crystal	space group	system	method	remark	result
the reaction cyclo[CH(O)CHCHCHCH]* → (Cp)* + O* on Ir(111)	-	-	RPBE//rev-vdW-DF2	-	E_a from the adsorbed reactant 1.15 eV
trisilylamine adsorbed on dried amorphous SiO2, with strained, exposed Si and 1.4 free OH per nm²	-	coverage 0.69 per nm², intact	r²SCAN+rVV10	this method missed its lab check; one small patch, and a learned potential made the glass; the surface is metastable, as it has a lower form; at best metastable, as a reacted form is lower in r2SCAN+rVV10	adsorption energy, defined as E(adsorbate/surface) − E(surface) − E(free adsorbate) -1.23 eV
hexagonal ZrIrSn	P-62c	r2SCAN structure	r2SCAN	-	v_F (Fermi-surface average) 2.46 ×10⁵ m/s
formation of Hacac* and Ru(acac)* from Ru(acac)2* and H* on Ru(10-11)	-	Hacac: acetylacetone (enol), acac: acetylacetonate	rev-vdW-DF2	this method missed its lab check; only an estimate, as no saddle converged	ΔE‡ from the separately adsorbed reactants 1.92 eV
H-passivated Si(001)-(2×1) with one C atom immediately below the reaction site	-	reaction H* + H* → H2(g) (recombinative desorption) at the two atoms of one dimer (Si-H and Si-H), 2.36 nm² cell	rev-vdW-DF2//r²SCAN+rVV10	r2SCAN+rVV10 missed its lab check on barriers	activation energy barrier (E_a) 2.49 eV; ΔE‡_rev (adsorbed products) 0.56 eV
α-AlF3(01-12) at its fivefold site	-	reaction Al* + 3 F* + 2 NH3(g) → Al vacancy + AlF(NH2)2(g) + 2 HF(g) at a top Al atom (originally bonded to 5 F), 1.92 nm² cell	ωB97M-V//r²SCAN+rVV10	r2SCAN+rVV10 missed its lab check on which materials etch	overall reaction energy per atom removed 7.27 eV
Cl* on Al/Sc-terminated Al3Sc(111)	-	-	rev-vdW-DF2	-	shortest adsorbate-to-substrate Cl–Al bond distance 2.45 angstrom; shortest adsorbate-to-substrate Cl–Sc bond distance 2.52 angstrom
surface-bound SiBr3 on silicon-terminated NbSi2(10-12)	-	-	rev-vdW-DF2	some starts fell apart, so it may be short-lived	shortest adsorbate-to-substrate Si–Nb bond distance 2.58 angstrom; shortest adsorbate-to-substrate Br–Nb bond distance 2.97 angstrom; longest bromine-silicon bond length in the adsorbate 2.44 angstrom
titanium-doped Hf0.5Zr0.5O2 in the polar Pca2_1 phase, Ti on 6.25% of cation sites	-	(001) film at -3% biaxial strain, one quasi-random Hf15Zr15Ti2O64 cell, uniform polarization reversal through the tetragonal structure	LDA	not checked against measurements	transition-state energy for polarization switching, relative to the initial polar state 63.6 meV per formula unit; relative energy of the reversed state (initial state = 0, dopants not redistributed) 2.7 meV per formula unit; ferroelectric polarization P_s along c, half of the total reversal 2P_s 66.5 μC/cm2
aqueous cleavage of the Si-Br bond of Si(SiH3)3-Br (a cluster model of silicon after a halogen's etch) by HO2⁻ (keeping its O-O bond)	-	3 further explicit waters, etchant at 1 mol/L, associative path	r²SCAN-D4/SMD//B3LYP-D4	this method missed its lab check; no saddle was found, so a constrained structure stands in for it; in ωB97M-V/SMD it lies below a neighboring minimum, so is no barrier from that side	first transition-state free energy referenced to the reactants at infinite separation (silicon–oxygen bond formation, 25 °C) 24.8 kJ mol⁻¹
mixed H/Br-terminated Si(110), made from the one-H-per-top-Si-atom surface by replacing 2.4 H per nm² with Br	-	removal of one surface atom as SiBr2(g), 1.25 nm² cell	HSE06//r²SCAN+rVV10	not checked against measurements; an upper bound	energy of removal at the most favourable site found, using surface ligands where any are needed 4.93 eV
Ru_i in amorphous Ta3N5	-	charge 0, mean over cells' lowest sites	PBEsol on r²SCAN geometries	not checked against measurements; a learned potential made the glass; charge or spin leaves the guest in some cells; the glass settled further in some cells	incorporation energy with respect to bulk Ru 0.12 eV; solution energy relative to a free Ru atom -7.65 eV
a-InGaZnO4 model prepared by cooling at 3 K/ps	-	H atom (neighbours Ga at 1.72 Å (which has 5 O), Zn at 1.78 Å (4 O); nearest O at 2.40 and 2.54 Å) at interstitial H (charge -1; as H on metal; nearest metals Ga at 1.7 Å, Zn at 1.8 Å, Ga at 2.5 Å, In at 2.9 Å and In at 3.2 Å)	r2SCAN	such values missed their lab check, which had only other elements; a learned potential made the glass; usually not the lowest form at this charge	²H quadrupole coupling constant C_Q 0.070 MHz; electric field gradient asymmetry parameter 0.10
gas-phase reaction B(NMe2)(OiPr)2 → B(OiPr)2 + NMe2	-	-	CCSD(T)//PBE0-D3(BJ)	not checked against measurements	ΔH_diss(298 K) of the bond 475.7 kJ mol⁻¹
added hydrogen atom in amorphous Mo2C	-	mean over cells, without zero-point energy	r2SCAN	not checked against measurements; for H in metallic glasses such barriers are mostly above the measured ones; a learned potential made the glass	permeation activation energy (per atom, referenced to gas-phase H2) 0.64 eV; diffusion activation energy 0.79 eV
cubic nickel disilicide	Fm-3m	Cu_i defect	PBEsol + defect scattering theory	not checked against measurements; the real crystal may never be dilute in its defects; may not be converged with the cell's size	dρ_0/dc (c → 0) 3.52 μΩ cm per at.%